DFT results

r²SCAN+SOC predicts that LaFeNiSi₂ [I-4m2, tetragonal] has an orbital moments (spins along [1 −1 0], Fe) of 0.065 μB and an orbital moments (spins along [110], Fe) of 0.062 μB.

r²SCAN+SOC gives CrRh₅Al₄ [P4/mmm, tetragonal] an orbital moments (spins along c, Cr) of 0.001 μB and an orbital moments (spins along a, Cr) of 0.014 μB.

r²SCAN gives Sc4Pt2Ag [R-3m] a field gradient Vzz (Pt) of 3.67 ×10²¹ V/m², a field gradient's asymmetry (Pt) of 0.00 and a field gradient Vzz (Ag) of 0.10 ×10²¹ V/m².

r²SCAN+rVV10 predicts that AgAuSb₄ [P2₁/c, monoclinic] has a field gradient's asymmetry (Ag) of 0.48, a field gradient Vzz (Au) of -1.77 ×10²¹ V/m², a field gradient's asymmetry (Au) of 0.56, a quadrupole coupling size (Au) of 23.3 MHz and a highest NQR line (Au) of 12.3 MHz.